Calculated properties

When CH$_{3}$OH* dissociation to CH$_{2}$OH* and H* on the Rh(211) surface at a Cp precoverage of 1.7 nm⁻² (1.78 nm² cell) is calculated with harmonic transition-state theory on RPBE//rev-vdW-DF2 (remark: the search may have missed a lower arrangement of the layer; any barrier to entering the layer is left out), the common logarithm of the reaction probability per surface collision from the gas phase at 300 °C, layer blocking not included is -9.6.
We ran harmonic transition-state theory on RPBE//rev-vdW-DF2 on the reaction MoO2Cl2* → MoO2Cl* + Cl* on Mo(321) precovered with 16.2 B per nm² (1.11 nm² cell) (remark: the barrier may be far too high, as the path may not begin at the reactant's lowest pose; the search may have missed a lower arrangement of the layer; may be too fast, as any rise to the separated fragments isn't counted) and found that its log10 of the reactive sticking probability at 300 °C is 0.0.